formula & space group & system & method & remark & result \\
\hline
manganese aluminum silicide (Mn2AlSi) & I4/mmm & (100) facet, film thickness 3.7 Å & DFT-r2SCAN & - & surface energy 1.48 J m⁻² \\
Ti3NbRu4 intermetallic & P4/mmm & (110) facet, film thickness 6.5 Å & r2SCAN+rVV10 & - & WF 4.67 eV \\
silver aluminum gallium sulfide (Ag4AlGa3S8) & C2 & - & sX-LDA & - & computed band-gap energy 2.26 eV \\
PdCuIn4 & P4/mmm & - & DFT-r2SCAN & - & second-order elastic constant C11 121.9 GPa; second-order elastic constant C12 53.06 GPa; second-order elastic constant C13 57.42 GPa; second-order elastic constant C33 132.9 GPa \\
RuRh3 intermetallic & P63/mmc & (10-10) facet, film thickness 9.3 Å & SG4 & - & WF 5.02 eV \\
yttrium nickel zinc oxide (Y2NiZnO6) & R-3 & - & DFT-r2SCAN & doubtful & direction-averaged hole mass mh (harmonic mean) 1.943 m₀ \\
HfAuIn intermetallic & Cmcm & - & PET-OMAD-S (machine-learned potential) & without LO-TO splitting & maximum zone-center phonon frequency (no LO-TO splitting) 161 cm-1 \\
Fe3Sn7 & Im-3m & neutral Fe vacancy, 40-atom cell, Sn-rich & SCAN+rVV10 & doubtful: it includes the strain energy of another functional's geometry & formation energy 0.31 eV \\
cesium lithium mercury fluoride (CsLiHgF6) & P312 & - & DFT-PBEsol & - & lowest zone-centre optic mode frequency (negative when imaginary) -116.4 cm-1 \\
indium gallium sulfide (InGaS3) & P61 & silicon on the gallium site, site fraction 1/6 & DFT (LDA) & doubtful: it includes the strain energy of another functional's geometry & substitution energy E_sub 0.94 eV \\
gadolinium cobalt silicide (GdCoSi3) & I4mm & bismuth on the silicon site (5-fold site), site fraction 1/15 & DFT-PBEsol & - & D(E) averaged from about 0.4 eV below to about 0.4 eV above EF 0.420 states/eV per atom; spin polarisation in the vicinity of the Fermi level -17.79 %; total spin moment ms of the cell 34.27 μB; largest local magnetic moment (spin contribution) 6.918 μB \\
GdCuO3 & Pnma & (100) surface, 6.2 Å film & MACE-MPA-0 (machine-learned potential) & - & surface energy 0.96 J m⁻² \\